DFT results

Calculations on a surface O atom (bonded to Hf, and to Mo of the adsorbate; accepting an H bond from O; 0.1 Å above the adsorbate-free surface's top heavy atom) beside the adsorbed product of the step O-H* + MoO2Cl2 → O-MoO2Cl* + HCl on hydroxylated monoclinic HfO₂(1̄11) surface (2.3 terminal OH/nm², 2.3 bridging OH/nm²) (coverage 0.76 per nm²) with r2SCAN ΔSCF on r2SCAN+rVV10 geometries (remark: its lab check passed, but had no case like this; the product may have lower forms) yield an O 1s BE (vs. E_vac of the adsorbate-free surface, one-point calibration to experiment) of 536.30 eV, an oxygen 1s core-electron binding energy shift (ΔCEBE) from the same level in the substrate of 1.10 eV, an initial-state contribution to the O 1s core-level shift relative to the substrate peak of 1.32 eV and a core-hole screening contribution to the O 1s BE shift relative to the substrate signal of -0.22 eV. With r2SCAN ΔSCF on r2SCAN+rVV10 geometries, we obtain for a surface O atom (bonded to Si, and to W of the adsorbate; 0.4 Å below the adsorbate-free surface's top heavy atom; one of 2 alike) beside the adsorbed product of the step O-H* + O-WF5* → (O)2WF4* + HF (earlier: WF6 binds at O-H and loses F as HF) on amorphous SiO2 with 4.1 OH per nm² (coverage 0.69 per nm²) (remark: its lab check passed, but had no case like this; one small patch, and a learned potential made the glass; the surface is metastable, as it has a lower form; the product may have lower forms) an O 1s BE (vs. E_vac of the adsorbate-free surface, one-point calibration to experiment) of 538.14 eV, an oxygen 1s core-electron binding energy shift (ΔCEBE) from the same level in the substrate of -0.06 eV, an initial-state contribution to the O 1s core-level shift relative to the substrate peak of 0.70 eV and a core-hole screening contribution to the O 1s BE shift relative to the substrate signal of -0.76 eV. Calculations on a surface O atom (bonded to 2 Al, and to Al of the adsorbate; accepting an H bond from O; level with the adsorbate-free surface's top heavy atom) beside the adsorbed product of the step O-H* + AlMe3 → O-AlMe2* + CH4 on hydroxylated (0001) surface of α-Al₂O₃ with a bridging OH density of 15.3 nm⁻² (coverage 0.73 per nm²) with r2SCAN ΔSCF on r2SCAN+rVV10 geometries (remark: its lab check passed, but had no case like this; the product may have lower forms) yield an O 1s BE (vs. E_vac of the adsorbate-free surface, one-point calibration to experiment) of 533.79 eV, an oxygen 1s core-electron binding energy shift (ΔCEBE) from the same level in the substrate of -0.45 eV, an initial-state contribution to the O 1s core-level shift relative to the substrate peak of -0.77 eV and a core-hole screening contribution to the O 1s BE shift relative to the substrate signal of 0.32 eV. Calculations on a surface O atom (bonded to 2 Zr, and to C of the adsorbate; 0.1 Å above the adsorbate-free surface's top heavy atom) beside intact adsorbed Mo(CO)6 on bare monoclinic ZrO2(-111) (coverage 0.75 per nm²) with PBEsol ΔSCF on r2SCAN+rVV10 geometries (remark: its lab check passed, but had no case like this) yield an O 1s BE (vs. E_vac of the adsorbate-free surface, one-point calibration to experiment) of 536.56 eV and an oxygen 1s core-electron binding energy shift (ΔCEBE) from the same level in the substrate of 1.22 eV. Calculations on an O atom (in C5MoO5; bonded to C; one of 5 alike) of reacted Mo(CO)6 (split into C5MoO5 (on Co and Si) and CO (on Co)) on Si-terminated bare CoSi₂(111) surface (outermost trilayer Si-Co-Si) (coverage 0.91 per nm²) with r2SCAN ΔSCF on r2SCAN+rVV10 geometries (remark: its lab check passed, but had no case like this; other products may be lower; a charge-transfer final state, so the main line may lie higher) yield an O 1s binding energy (referenced to the Fermi level, calibrated to one measured line) of 532.50 eV. With r2SCAN ΔSCF on r2SCAN+rVV10 geometries, we obtain for a surface O atom (bonded to Zn and Ga, and to O of the adsorbate; 0.6 Å below the adsorbate-free surface's top heavy atom) beside intact adsorbed O3 on amorphous InGaZnO4 with 6.9 OH per nm² (coverage 0.86 per nm²) (remark: its lab check passed, but had no case like this; one small patch, and a learned potential made the glass; the surface is metastable, as it has a lower form; a bond of the surface opens; less sure, as electrons probably drifted into a level that the hole pulls down) an O 1s BE (vs. E_vac of the adsorbate-free surface, one-point calibration to experiment) of 536.86 eV, an oxygen 1s core-electron binding energy shift (ΔCEBE) from the same level in the substrate of 2.31 eV and a core-hole screening contribution to the O 1s BE shift relative to the substrate signal of 0.36 eV.